Relaxed structures from a DFT study of interstitial H near the interface of GeO2 on Ge(001)

They can include metastable forms and reference structures, such as a clean host or a free molecule. Learned potentials proposed many of the starting structures, and made any amorphous part.

A periodic cell (Ge124H7O63, charge +1), relaxed in r2SCAN:
194
Lattice="11.3532 0 0 0 11.3532 0 0.4811 -0.3806 28.5721" pbc="T T T"
H 4.331 9.296 0.034
H 0.527 0.286 0.084
O 5.009 4.826 0.103
O 5.792 0.56 0.559
O 8.662 8.294 0.744
O 3.118 2.777 0.787
H 11.178 5.402 0.988
Ge 7.214 1.365 1.292
Ge 2.025 7.433 1.274
Ge 9.838 9.503 1.367
Ge 4.263 4.002 1.482
Ge 10.186 4.366 1.509
Ge 3.873 9.15 1.468
Ge 1.991 1.656 1.57
Ge 7.51 7.158 1.594
Ge 2.942 5.62 2.724
Ge 0.221 8.377 2.7
Ge 3.087 11.138 2.739
Ge 8.606 11.206 2.651
Ge 0.148 2.772 2.791
Ge 5.912 2.782 2.807
Ge 5.766 8.353 2.823
Ge 8.754 5.62 2.995
Ge 10.066 1.256 4.11
Ge 4.508 1.26 4.169
Ge 1.566 4.205 4.205
Ge 4.418 6.898 4.244
Ge 1.537 9.867 4.179
Ge 7.199 9.852 4.165
Ge 7.264 4.181 4.282
Ge 10.221 7.034 4.284
Ge 3.03 2.723 5.542
Ge 8.704 2.704 5.596
Ge 2.99 8.407 5.579
Ge 8.684 8.456 5.575
Ge 0.121 11.253 5.605
Ge 5.823 5.544 5.698
Ge 0.207 5.578 5.702
Ge 5.87 11.249 5.662
Ge 1.577 1.333 6.977
Ge 10.105 4.134 7.039
Ge 7.275 7.024 7.011
Ge 4.415 9.816 7.021
Ge 7.293 1.315 7.059
Ge 4.408 4.106 7.066
Ge 1.622 7.003 7.078
Ge 10.072 9.844 7.053
Ge 2.987 -0.096 8.398
Ge 0.185 2.73 8.447
Ge 8.674 5.583 8.414
Ge 5.851 8.416 8.448
Ge 8.685 -0.095 8.497
Ge 5.853 2.714 8.467
Ge 3.02 5.563 8.488
Ge 0.156 8.41 8.452
Ge 7.269 4.179 9.844
Ge 1.595 9.837 9.836
Ge 4.399 1.299 9.851
Ge 10.131 1.321 9.891
Ge 1.583 4.141 9.897
Ge 4.457 6.989 9.888
Ge 10.08 6.98 9.863
Ge 7.245 9.834 9.899
Ge 0.202 -0.126 11.281
Ge 5.78 -0.112 11.288
Ge 3.021 2.719 11.306
Ge 8.707 2.793 11.252
Ge 5.855 5.552 11.301
Ge 11.498 5.568 11.284
Ge 3.024 8.44 11.264
Ge 8.67 8.397 11.299
Ge 7.203 1.401 12.58
Ge 1.589 7.012 12.64
Ge 1.629 1.258 12.723
Ge 4.424 4.157 12.74
Ge 10.106 4.165 12.748
Ge 7.243 6.975 12.729
Ge 10.132 9.813 12.686
Ge 4.387 9.838 12.774
Ge 8.629 -0.03 13.888
Ge 11.571 2.687 14.085
Ge 2.966 5.608 14.086
Ge 5.789 8.372 14.149
Ge 11.584 8.387 14.13
Ge 5.851 2.729 14.152
Ge 8.684 5.609 14.167
Ge 2.994 -0.114 14.279
Ge 7.318 9.867 15.315
Ge 10.065 1.249 15.374
Ge 1.626 4.124 15.491
Ge 7.261 4.176 15.57
Ge 4.277 7.024 15.618
Ge 10.184 6.969 15.576
Ge 4.519 1.27 15.66
Ge 1.557 9.776 15.728
Ge 9.17 8.955 16.578
Ge 10.896 10.774 16.732
Ge 8.944 2.883 16.781
Ge 6.027 -0.222 16.902
Ge 3.33 3.045 16.92
Ge 11.353 5.261 16.9
Ge 5.64 5.467 16.89
O 10.098 4.09 17.326
Ge 2.951 8.395 17.279
O 4.496 4.254 17.527
H 6.91 0.622 17.818
H 0.591 5.609 18.246
O 6.368 6.45 18.19
O 8.403 8.844 18.188
O 8.459 2.155 18.331
O 10.833 0.165 18.362
O 2.499 2.502 18.394
Ge 4.695 9.732 18.387
O 2.1 7.397 18.561
O 3.948 -0.249 19.238
O 10.669 7.479 19.329
O 6.745 3.922 19.552
Ge 9.203 8.406 19.675
O 5.5 8.764 19.651
O 1.131 9.7 19.657
Ge 8.244 3.024 19.82
Ge 6.357 7.244 19.753
Ge 0.96 7.964 19.777
Ge 11.117 10.769 19.904
Ge 2.615 3.001 20.061
O 9.641 3.993 20.195
O 3.841 4.223 20.276
O 1.132 3.784 20.523
O 7.958 7.488 20.464
O 9.75 9.843 20.525
Ge 5.506 4.435 20.702
Ge 3.966 0.246 20.898
O 11.598 0.676 20.98
O 5.658 6.157 20.956
O 2.912 1.617 21.082
O 8.024 1.914 21.152
Ge 10.951 3.867 21.338
O 5.598 0.661 21.372
O 1.235 7.534 21.454
O 3.458 10.259 21.89
Ge 6.551 1.927 22.095
O 5.853 3.532 22.163
O 10.854 5.377 22.175
O 10.686 2.676 22.589
O 5.655 8.447 22.558
Ge 11.304 1.048 22.655
Ge 0.406 6.718 22.772
Ge 4.387 9.523 23.161
O 10.198 -0.129 23.274
O 10.443 7.572 23.617
O 1.353 1 23.712
O 6.953 1.557 23.74
O 3.473 2.859 23.671
O 7.682 6.435 23.66
Ge 6.091 7.19 23.727
O 4.647 6.156 23.931
O 1.682 6.268 23.891
H 3.931 3.636 24.013
O 3.198 8.649 24.101
O 4.974 10.832 24.178
Ge 3.168 6.956 24.529
Ge 6.526 0.119 24.615
Ge 2.109 2.305 24.588
Ge 9.212 6.723 24.568
O 7.9 10.387 24.558
O 0.983 3.601 24.844
Ge 9.484 -0.235 24.869
O 9.988 5.239 25.096
O 6.008 8.236 25.149
H 9.444 1.082 25.614
O 10.276 9.854 25.781
Ge 11.216 4.336 25.951
O 8.71 7.606 26.009
O 2.729 1.638 26.111
O 6.396 0.676 26.276
O 3.08 6.733 26.269
O 1.645 10.267 26.356
Ge 7.069 7.995 26.497
O 10.402 3.007 26.776
Ge 2.693 0.144 26.948
O 0.451 7.753 26.855
Ge 11.524 9.455 26.874
O 0.83 5.134 27.184
O 6.366 6.592 27.26
Ge 1.729 6.642 27.405
O 6.891 9.437 27.481
O 4.177 10.795 27.474
Ge 5.948 10.927 27.536
O 8.106 4.323 27.633
Ge 9.362 3.218 28.19
Ge 6.956 5.411 28.415
O 1.757 0.553 28.517
O 8.64 1.627 28.499
O 11.171 9.973 28.544

A periodic cell (Ge124H7O63, charge +1), relaxed in r2SCAN:
194
Lattice="11.3532 0 0 0 11.3532 0 0.4811 -0.3806 28.5721" pbc="T T T"
O 5.024 4.795 0.088
H 4.406 9.237 0.088
O 5.78 0.561 0.574
O 3.17 2.816 0.8
O 8.571 8.225 0.783
H 11.137 5.413 1.009
Ge 7.208 1.369 1.31
Ge 2.028 7.443 1.298
Ge 9.751 9.462 1.331
Ge 1.977 1.667 1.473
Ge 4.286 4.024 1.507
Ge 10.177 4.35 1.538
Ge 3.879 9.155 1.505
Ge 7.45 7.107 1.667
Ge 2.945 5.627 2.744
Ge 0.188 8.392 2.671
Ge 3.058 11.171 2.712
Ge 8.597 11.189 2.653
Ge 0.174 2.753 2.776
Ge 5.913 2.785 2.834
Ge 5.74 8.343 2.884
Ge 8.74 5.59 3.032
Ge 10.068 1.253 4.098
Ge 4.49 1.254 4.167
Ge 1.556 4.199 4.205
Ge 1.522 9.874 4.157
Ge 7.189 9.858 4.185
Ge 7.259 4.162 4.323
Ge 4.393 6.894 4.289
Ge 10.215 7.037 4.278
Ge 3.022 2.722 5.544
Ge 8.708 2.684 5.61
Ge 2.96 8.416 5.589
Ge 8.679 8.454 5.58
Ge 0.113 11.25 5.6
Ge 5.812 5.535 5.723
Ge 0.202 5.58 5.698
Ge 5.852 11.252 5.67
Ge 1.568 1.33 6.977
Ge 10.101 4.133 7.041
Ge 7.269 7.023 7.019
Ge 4.399 9.818 7.026
Ge 7.285 1.307 7.069
Ge 4.395 4.096 7.08
Ge 1.606 7.003 7.086
Ge 10.068 9.842 7.056
Ge 2.976 -0.094 8.405
Ge 0.18 2.729 8.45
Ge 8.668 5.58 8.418
Ge 8.677 -0.103 8.503
Ge 5.847 2.708 8.476
Ge 3.009 5.562 8.494
Ge 0.144 8.408 8.461
Ge 5.839 8.415 8.45
Ge 7.262 4.177 9.849
Ge 1.587 9.835 9.842
Ge 4.39 1.296 9.857
Ge 10.124 1.319 9.892
Ge 1.575 4.139 9.903
Ge 4.448 6.987 9.891
Ge 10.07 6.977 9.87
Ge 7.237 9.829 9.904
Ge 0.194 -0.126 11.284
Ge 5.772 -0.116 11.292
Ge 3.015 2.719 11.311
Ge 8.702 2.791 11.254
Ge 5.848 5.551 11.305
Ge 11.49 5.566 11.29
Ge 3.017 8.438 11.268
Ge 8.659 8.393 11.306
Ge 7.198 1.399 12.58
Ge 1.583 7.01 12.645
Ge 1.622 1.259 12.725
Ge 4.419 4.156 12.745
Ge 7.234 6.972 12.735
Ge 10.125 9.811 12.688
Ge 10.099 4.163 12.753
Ge 4.381 9.834 12.778
Ge 8.621 -0.032 13.889
Ge 11.566 2.688 14.089
Ge 2.961 5.607 14.092
Ge 11.577 8.387 14.133
Ge 5.85 2.729 14.152
Ge 8.676 5.606 14.171
Ge 5.781 8.37 14.156
Ge 2.989 -0.114 14.279
Ge 7.314 9.865 15.319
Ge 10.058 1.249 15.372
Ge 1.62 4.124 15.499
Ge 7.256 4.172 15.579
Ge 4.271 7.024 15.626
Ge 10.176 6.967 15.577
Ge 4.52 1.268 15.655
Ge 1.551 9.779 15.729
Ge 9.164 8.952 16.582
Ge 10.888 10.774 16.728
Ge 8.944 2.88 16.788
Ge 6.027 -0.218 16.904
Ge 3.335 3.041 16.914
Ge 11.347 5.264 16.904
Ge 5.633 5.464 16.897
O 10.103 4.081 17.341
Ge 2.948 8.406 17.281
O 4.487 4.254 17.544
H 6.909 0.626 17.821
H 0.582 5.629 18.247
O 6.374 6.434 18.203
O 8.4 8.839 18.196
O 8.463 2.144 18.341
O 10.817 0.179 18.356
O 2.523 2.468 18.394
Ge 4.694 9.736 18.387
O 2.098 7.43 18.582
O 3.946 -0.246 19.248
O 10.676 7.503 19.361
O 6.734 3.896 19.559
Ge 9.196 8.414 19.686
O 5.491 8.76 19.654
O 1.119 9.744 19.689
Ge 8.241 3.013 19.825
Ge 6.356 7.243 19.756
Ge 0.965 8.005 19.797
Ge 11.085 10.792 19.902
Ge 2.619 2.986 20.049
O 9.63 3.997 20.192
O 3.829 4.216 20.312
O 1.137 3.777 20.499
O 7.953 7.492 20.474
O 9.726 9.864 20.531
Ge 5.505 4.43 20.703
Ge 3.968 0.243 20.906
O 11.523 0.722 20.981
O 5.661 6.149 20.959
O 2.912 1.621 21.11
O 8.037 1.932 21.186
Ge 10.959 3.906 21.308
O 5.603 0.669 21.369
O 1.263 7.587 21.474
O 3.46 10.252 21.893
Ge 6.552 1.925 22.113
O 10.875 5.433 22.104
O 5.827 3.522 22.173
Ge 11.204 1.089 22.646
O 10.752 2.767 22.624
O 5.668 8.436 22.576
Ge 0.431 6.74 22.768
Ge 4.386 9.505 23.161
O 10.025 0.002 23.266
O 10.461 7.577 23.61
O 1.26 0.975 23.73
H 3.772 3.674 23.69
O 7.703 6.434 23.678
O 6.949 1.546 23.759
Ge 6.108 7.184 23.751
O 3.613 2.738 23.875
O 4.66 6.149 23.938
O 1.714 6.23 23.858
O 3.201 8.634 24.107
O 4.971 10.835 24.148
Ge 2.067 2.283 24.508
Ge 3.177 6.941 24.542
Ge 6.51 0.113 24.638
Ge 9.241 6.73 24.574
O 7.88 10.385 24.661
Ge 9.483 -0.254 24.917
O 1.071 3.591 24.959
O 10.055 5.242 25.056
O 6.03 8.227 25.173
O 10.413 9.782 25.562
H 9.482 0.999 25.766
H 3.861 1.601 25.885
O 2.912 1.389 25.963
Ge 11.217 4.348 26
O 8.744 7.607 26.02
O 6.245 0.694 26.281
O 3.082 6.702 26.273
O 1.612 10.233 26.416
Ge 7.101 7.993 26.519
O 10.387 3.012 26.778
O 0.462 7.724 26.845
Ge 11.462 9.419 26.876
Ge 2.642 0 27.19
O 0.843 5.125 27.223
O 6.39 6.61 27.296
Ge 1.741 6.644 27.433
O 6.959 9.465 27.469
O 4.195 10.668 27.472
O 8.142 4.371 27.637
Ge 5.951 10.901 27.567
Ge 9.354 3.222 28.211
Ge 6.957 5.405 28.445
O 10.831 9.901 28.43
O 1.77 0.703 28.495
O 8.575 1.652 28.484

A periodic cell (Ge124H7O63, charge +1), relaxed in r2SCAN:
194
Lattice="11.3532 0 0 0 11.3532 0 0.4811 -0.3806 28.5721" pbc="T T T"
H 4.366 9.264 0.036
O 5.018 4.869 0.138
O 5.787 0.584 0.567
O 3.163 2.871 0.821
O 8.59 8.239 0.78
H 11.158 5.416 1.007
Ge 7.229 1.352 1.288
Ge 2.02 7.441 1.262
Ge 9.774 9.475 1.319
Ge 1.859 1.53 1.484
Ge 10.175 4.361 1.511
Ge 3.878 9.137 1.461
Ge 4.384 4.144 1.609
Ge 7.471 7.118 1.65
Ge 0.198 8.391 2.66
Ge 3.093 11.135 2.712
Ge 8.604 11.182 2.651
Ge 0.143 2.761 2.779
Ge 5.953 2.757 2.846
Ge 2.913 5.669 2.777
Ge 5.742 8.345 2.852
Ge 8.75 5.596 3.021
Ge 10.054 1.249 4.106
Ge 4.484 1.261 4.168
Ge 1.555 4.184 4.207
Ge 1.52 9.871 4.155
Ge 7.187 9.853 4.171
Ge 7.269 4.179 4.327
Ge 4.404 6.92 4.294
Ge 10.221 7.043 4.271
Ge 3.021 2.722 5.553
Ge 8.706 2.691 5.616
Ge 2.963 8.427 5.596
Ge 8.68 8.455 5.574
Ge 0.115 11.253 5.598
Ge 5.814 5.545 5.724
Ge 0.2 5.58 5.692
Ge 5.855 11.248 5.661
Ge 1.568 1.328 6.982
Ge 10.105 4.136 7.044
Ge 7.276 7.028 7.02
Ge 4.403 9.824 7.031
Ge 7.282 1.306 7.066
Ge 4.401 4.101 7.08
Ge 1.609 7 7.082
Ge 10.069 9.841 7.052
Ge 2.98 -0.092 8.409
Ge 8.672 5.582 8.42
Ge 8.68 -0.103 8.5
Ge 0.183 2.731 8.452
Ge 5.849 2.708 8.476
Ge 3.012 5.563 8.494
Ge 0.146 8.407 8.457
Ge 5.845 8.418 8.452
Ge 7.266 4.176 9.848
Ge 1.59 9.833 9.841
Ge 4.393 1.298 9.861
Ge 10.126 1.318 9.891
Ge 1.579 4.14 9.904
Ge 4.453 6.988 9.891
Ge 10.075 6.978 9.871
Ge 7.242 9.831 9.905
Ge 0.198 -0.127 11.282
Ge 5.777 -0.115 11.293
Ge 3.019 2.72 11.314
Ge 8.705 2.789 11.255
Ge 5.853 5.55 11.304
Ge 11.495 5.566 11.29
Ge 3.021 8.437 11.267
Ge 8.665 8.394 11.306
Ge 7.202 1.397 12.583
Ge 1.589 7.009 12.645
Ge 1.627 1.256 12.725
Ge 4.425 4.155 12.745
Ge 7.239 6.971 12.734
Ge 10.132 9.81 12.689
Ge 10.104 4.161 12.752
Ge 4.385 9.834 12.778
Ge 8.628 -0.034 13.889
Ge 11.571 2.684 14.089
Ge 2.967 5.605 14.091
Ge 11.586 8.386 14.132
Ge 5.853 2.725 14.154
Ge 8.682 5.605 14.17
Ge 5.786 8.368 14.155
Ge 2.994 -0.116 14.282
Ge 7.321 9.861 15.316
Ge 10.065 1.245 15.375
Ge 1.629 4.119 15.494
Ge 7.263 4.17 15.575
Ge 4.276 7.02 15.625
Ge 10.186 6.964 15.574
Ge 4.524 1.265 15.661
Ge 1.559 9.775 15.733
Ge 9.171 8.946 16.579
Ge 10.893 10.768 16.731
Ge 8.95 2.879 16.785
Ge 6.035 -0.225 16.902
Ge 3.336 3.039 16.922
Ge 11.358 5.261 16.9
Ge 5.642 5.461 16.894
O 10.105 4.087 17.324
Ge 2.958 8.4 17.285
O 4.494 4.253 17.532
H 6.921 0.623 17.812
H 0.595 5.623 18.242
O 6.379 6.441 18.189
O 8.408 8.829 18.189
O 8.467 2.151 18.334
O 10.813 0.162 18.355
O 2.511 2.483 18.391
Ge 4.712 9.724 18.39
O 2.104 7.422 18.576
O 3.966 11.095 19.238
O 10.684 7.49 19.342
O 6.749 3.907 19.558
Ge 9.206 8.398 19.68
O 5.51 8.75 19.652
O 1.122 9.732 19.677
Ge 8.254 3.02 19.825
Ge 6.363 7.226 19.756
Ge 0.969 7.994 19.795
Ge 11.091 10.785 19.908
Ge 2.615 2.976 20.062
O 9.645 4.002 20.184
O 3.854 4.18 20.294
O 1.138 3.784 20.49
O 7.965 7.468 20.464
O 9.733 9.845 20.526
Ge 5.517 4.414 20.715
Ge 3.975 0.237 20.899
O 11.525 0.719 20.969
O 5.655 6.14 20.952
O 2.874 1.573 21.067
O 8.046 1.911 21.159
Ge 10.965 3.892 21.318
O 5.603 0.685 21.353
O 1.263 7.569 21.469
O 3.492 10.236 21.882
Ge 6.575 1.917 22.107
O 10.878 5.416 22.127
O 5.883 3.527 22.183
O 10.711 2.738 22.601
O 5.687 8.425 22.568
Ge 11.242 1.08 22.65
Ge 0.431 6.733 22.773
O 10.054 -0.025 23.239
Ge 4.417 9.508 23.161
O 3.433 2.797 23.603
O 10.46 7.577 23.61
O 1.277 0.957 23.721
O 6.99 1.528 23.743
O 7.71 6.431 23.701
Ge 6.118 7.184 23.754
H 3.901 3.571 23.942
O 1.701 6.262 23.891
O 4.673 6.149 23.955
O 3.223 8.639 24.098
O 5.009 10.824 24.157
Ge 3.188 6.951 24.534
Ge 6.55 0.104 24.636
Ge 2.108 2.232 24.576
Ge 9.249 6.739 24.589
O 7.914 10.358 24.64
Ge 9.513 -0.267 24.887
O 1.028 3.566 24.876
O 10.047 5.264 25.114
O 6.027 8.242 25.167
O 10.469 9.8 25.568
H 9.497 0.992 25.728
O 2.801 1.54 26.044
Ge 11.254 4.321 25.958
O 8.748 7.641 26.024
O 6.386 0.684 26.286
O 3.091 6.728 26.274
Ge 7.102 8.024 26.507
O 1.709 10.146 26.492
O 10.403 3.011 26.772
O 11.78 7.715 26.906
Ge 11.508 9.434 26.886
Ge 2.653 0.125 27.043
O 0.89 5.091 27.201
O 6.403 6.611 27.263
Ge 1.734 6.636 27.403
O 6.909 9.454 27.505
O 4.186 10.796 27.52
Ge 5.938 10.932 27.546
O 8.104 4.323 27.628
Ge 9.366 3.218 28.182
Ge 6.989 5.434 28.415
O 10.851 9.928 28.436
O 1.784 0.75 28.451
O 8.624 1.641 28.495
H 3.433 2.711 28.469

A periodic cell (Ge124H7O63, charge -1), relaxed in r2SCAN:
194
Lattice="11.3532 0 0 0 11.3532 0 0.4811 -0.3806 28.5721" pbc="T T T"
H 3.349 0.783 0.035
O 8.147 1.978 0.005
H 4.101 9.493 0.006
O 4.812 4.935 0.091
O 5.742 0.489 0.449
O 8.498 8.166 0.804
O 2.842 3.039 0.863
H 11.003 5.498 1.038
Ge 7.089 1.316 1.261
Ge 1.657 1.754 1.306
Ge 1.959 7.474 1.287
Ge 9.638 9.461 1.299
Ge 4.111 4.092 1.495
Ge 3.71 9.279 1.461
Ge 10.038 4.434 1.554
Ge 7.293 7.125 1.647
Ge 0.087 8.412 2.636
Ge 8.481 11.186 2.64
Ge 2.817 11.288 2.629
Ge 5.765 2.778 2.74
Ge 11.364 2.814 2.77
Ge 2.845 5.698 2.777
Ge 5.594 8.431 2.808
Ge 8.576 5.633 3.038
Ge 4.325 1.282 4.097
Ge 9.93 1.29 4.077
Ge 1.394 9.922 4.125
Ge 1.434 4.237 4.182
Ge 10.091 7.075 4.25
Ge 7.067 9.879 4.162
Ge 7.101 4.157 4.27
Ge 4.293 6.981 4.271
Ge 2.906 2.76 5.51
Ge 5.714 -0.06 5.614
Ge 11.34 -0.067 5.574
Ge 8.566 2.709 5.582
Ge 2.842 8.477 5.566
Ge 8.564 8.486 5.564
Ge 5.698 5.574 5.68
Ge 11.434 5.615 5.671
Ge 1.462 1.359 6.946
Ge 7.154 1.33 7.037
Ge 4.282 4.137 7.045
Ge 9.982 4.159 7.005
Ge 7.168 7.038 6.993
Ge 4.293 9.858 7.003
Ge 9.953 9.88 7.036
Ge 1.495 7.041 7.054
Ge 2.876 -0.057 8.384
Ge 5.74 2.749 8.445
Ge 11.428 2.76 8.415
Ge 8.571 5.605 8.4
Ge 5.74 8.443 8.418
Ge 11.396 8.447 8.436
Ge 8.563 -0.068 8.479
Ge 2.903 5.599 8.464
Ge 4.298 1.33 9.833
Ge 7.168 4.201 9.83
Ge 9.983 7.004 9.846
Ge 1.498 9.861 9.822
Ge 10.028 1.348 9.864
Ge 1.478 4.167 9.871
Ge 4.356 7.013 9.866
Ge 7.142 9.85 9.88
Ge 8.618 2.819 11.237
Ge 5.687 -0.087 11.266
Ge 11.462 -0.093 11.258
Ge 2.926 2.752 11.284
Ge 5.761 5.58 11.287
Ge 11.409 5.596 11.269
Ge 8.577 8.419 11.283
Ge 2.934 8.463 11.251
Ge 7.123 1.416 12.561
Ge 1.513 7.026 12.634
Ge 1.549 1.284 12.701
Ge 4.335 4.178 12.725
Ge 10.026 4.19 12.734
Ge 7.163 6.993 12.718
Ge 10.053 9.834 12.662
Ge 4.309 9.858 12.756
Ge 8.559 -0.01 13.87
Ge 5.77 2.746 14.127
Ge 11.507 2.719 14.069
Ge 2.894 5.625 14.095
Ge 5.722 8.399 14.137
Ge 11.517 8.418 14.112
Ge 8.613 5.63 14.161
Ge 2.921 -0.092 14.257
Ge 10.014 1.264 15.343
Ge 7.265 9.885 15.307
Ge 1.565 4.127 15.51
Ge 7.187 4.18 15.547
Ge 4.459 1.274 15.64
Ge 4.226 7.047 15.611
Ge 10.126 6.999 15.559
Ge 1.508 9.794 15.717
Ge 9.125 8.984 16.572
Ge 8.881 2.888 16.74
Ge 10.853 10.8 16.718
Ge 5.975 -0.208 16.894
Ge 3.291 3.037 16.927
Ge 11.287 5.291 16.89
Ge 5.598 5.489 16.879
O 9.964 4.175 17.249
Ge 2.924 8.426 17.276
O 4.451 4.268 17.487
H 6.858 0.661 17.787
O 6.343 6.45 18.183
O 8.389 8.879 18.195
O 10.817 0.19 18.343
O 8.492 2.139 18.3
H 0.49 5.619 18.255
O 2.547 2.455 18.428
Ge 4.693 9.722 18.409
O 2.07 7.418 18.539
O 10.676 7.524 19.332
O 3.989 11.084 19.29
O 6.99 4.004 19.608
O 1.131 9.741 19.632
Ge 9.208 8.445 19.676
O 5.499 8.729 19.654
Ge 8.435 3.01 19.809
Ge 6.369 7.214 19.768
Ge 0.968 8.007 19.785
Ge 11.126 10.822 19.899
Ge 2.77 2.935 20.098
O 9.912 3.887 20.09
O 4.095 4.051 20.221
O 7.981 7.487 20.445
O 9.755 9.89 20.513
O 1.371 3.844 20.579
Ge 5.704 4.373 20.758
O 11.628 0.754 20.929
Ge 4.116 0.22 20.956
O 5.712 6.108 20.968
O 3.008 1.555 21.133
O 8.232 1.894 21.129
O 5.766 0.738 21.226
Ge 11.15 3.882 21.324
O 1.305 7.607 21.448
O 3.671 10.202 21.922
Ge 6.774 1.862 22.105
O 10.986 5.436 22.061
O 6.082 3.478 22.211
Ge 11.449 1.091 22.646
O 10.89 2.745 22.609
O 5.813 8.324 22.574
Ge 0.547 6.721 22.776
O 10.27 -0.019 23.233
Ge 4.609 9.467 23.2
O 1.519 0.925 23.63
O 10.584 7.543 23.63
O 7.278 1.442 23.7
O 7.855 6.362 23.734
O 3.545 2.819 23.833
O 1.872 6.248 23.82
Ge 6.277 7.149 23.817
O 5.364 10.839 23.954
O 4.827 6.139 24.073
O 3.404 8.633 24.155
H 4.111 3.402 24.35
Ge 6.878 0.006 24.619
Ge 9.402 6.668 24.621
Ge 3.313 6.937 24.583
O 8.256 10.265 24.625
Ge 2.256 2.065 24.747
Ge 9.822 -0.293 24.913
O 1.05 3.304 25.044
O 10.232 5.186 25.056
O 6.296 8.293 25.154
O 11.002 9.942 25.543
H 9.715 0.97 25.741
Ge 11.318 4.211 26.041
O 2.942 1.18 26.053
O 8.943 7.576 26.055
O 6.763 0.555 26.268
O 3.11 6.672 26.298
Ge 7.296 7.965 26.545
O 10.31 3.018 26.838
O 4.502 10.369 26.846
O 11.789 7.675 26.952
Ge 11.697 9.427 27.047
O 6.484 6.538 27.146
O 0.927 5.047 27.249
O 2.015 9.865 27.217
Ge 2.951 0.028 27.398
Ge 1.749 6.608 27.435
Ge 6.078 10.758 27.41
O 7.171 9.354 27.58
O 7.939 4.216 27.713
Ge 9.279 3.205 28.248
O 1.481 0.848 28.363
Ge 6.835 5.39 28.422
O 10.628 9.861 28.375
